formula  system  functional  remark  result
HfF4 adsorbed on Si(100)-(2×1), with one Cl on each dimer atom  coverage 0.85 per nm², intact  r²SCAN+rVV10  at best metastable, as a reacted form is lower in r2SCAN+rVV10  shortest adsorbate–surface Hf–Cl distance 2.92 Å; largest Hf-F bond length change upon adsorption 0.079 Å
HfCl4 adsorbed on chlorinated rutile TiO2(110), with 2.6 terminal Cl and 2.6 bridging Cl per nm²  coverage 0.87 per nm², intact  r²SCAN+rVV10  -  shortest adsorbate–surface Hf–Cl distance 2.83 Å; shortest adsorbate–surface Cl–Ti distance 2.38 Å; shortest adsorbate–surface Hf–O distance 2.17 Å; largest Hf-Cl bond length change upon adsorption 0.379 Å